Simulation summary

1. NiCuO$_{2}$ (space group #12): r²SCAN+U, with HSE06's ε∞ highest Γ-point phonon frequency including LO–TO splitting 624 cm-1, birefringence Δn at zero frequency 0.3
2. Ni$_{2}$Pr$_{3}$BaO$_{8}$ (space group #38): r²SCAN+U, with PBEsol+U's ε∞ highest Γ-point phonon frequency including LO–TO splitting 682 cm-1
3. Ti$_{3}$Cu$_{2}$O$_{8}$ (space group #12): r²SCAN+U, with HSE06's ε∞ highest Γ-point phonon frequency including LO–TO splitting 761 cm-1, birefringence Δn at zero frequency 2.73
4. VMg$_{2}$O$_{3}$ (space group #71): r²SCAN+U, with HSE06's ε∞ highest Γ-point phonon frequency including LO–TO splitting 702 cm-1, maximum principal refractive index n$_{max}$ 1.97
5. Ti$_{7}$Fe$_{9}$O$_{24}$ (space group #1): r²SCAN+U, with HSE06's ε∞ highest Γ-point phonon frequency including LO–TO splitting 750 cm-1, maximum principal refractive index n$_{max}$ 2.50
6. ilmenite NiTiO3 (space group R-3): r²SCAN+U, with HSE06's ε∞ highest Γ-point phonon frequency including LO–TO splitting 788 cm-1
7. MoGd$_{2}$O$_{6}$ (space group #142): r²SCAN+U, with HSE06's ε∞ highest Γ-point phonon frequency including LO–TO splitting 922 cm-1, birefringence Δn at zero frequency 0.549
8. Eu2SiO4 (space group P21/c): r²SCAN, with HSE06's ε∞ highest Γ-point phonon frequency including LO–TO splitting 1011 cm-1